DFT results

r2SCAN+rVV10 run on Pb2IBrF2 in P4mm finished: hole effective mass in the ab plane = 1.1 m_0, hole mass parallel to the c-axis = 0.99 m_0
r2SCAN+U run on Mn6O7F5 in P1, no. 1 finished: valence-band hole effective mass at an angle of 19° to the reciprocal axis a* = 8.1 m_0, m* of holes at 18° from the c-axis = 18 m_0
r2SCAN+rVV10 run on BiAlTeCl4 in I-4, no. 82 finished: hole effective mass in the ab plane = 8.6 m_0, hole mass parallel to the c-axis = 12 m_0
r2SCAN run on CuAu-ordered GaAlAs2 in P-4m2, no. 115 finished: hole effective mass in the ab plane = 0.44 m_0, hole mass parallel to the c-axis = 0.45 m_0
r2SCAN+rVV10 run on C26H24Br2CoN4O8 in P-1, no. 2 finished: m*h (13° off [101]) = 48 m_0
r2SCAN+rVV10 run on Ba3TaAs3O in Pnma, no. 62 finished: hole mass parallel to the c-axis = 0.53 m_0, mh* along a = 0.91 m_0, hole effective mass along the b axis = 3.1 m_0
r2SCAN+rVV10 run on C28H30O2S2 in P-1, no. 2 finished: valence-band hole effective mass at an angle of 23° to the reciprocal axis a* = 1.1 m_0, m*h (6° off [110]) = 2.8 m_0
r2SCAN+rVV10 run on C4H8N3O3P in P2_1, no. 4 finished: hole mass parallel to the c-axis = 2.1 m_0, hole effective mass perpendicular to the bc plane = 3.9 m_0, hole effective mass along the b axis = 42 m_0
r2SCAN run on Sc3MoN4 in P2/c, no. 13 finished: m* of holes at 9° from the c-axis = 0.66 m_0, valence-band hole effective mass at an angle of 9° to the reciprocal axis a* = 1.3 m_0, hole effective mass along the b axis = 1.8 m_0
r2SCAN run on Ac2AsH2I in P-3m1, no. 164 finished: hole effective mass in the ab plane = 0.35 m_0
r2SCAN+rVV10 run on NaI·H2O in Pmma, no. 51 finished: mh* along a = 0.96 m_0, hole mass parallel to the c-axis = 1.5 m_0, hole effective mass along the b axis = 8.3 m_0
r2SCAN+rVV10 run on Rb2Hg3Te4 in Pbcn, no. 60 finished: hole mass parallel to the c-axis = 1.5 m_0, mh* along a = 2.5 m_0, hole effective mass along the b axis = 2.6 m_0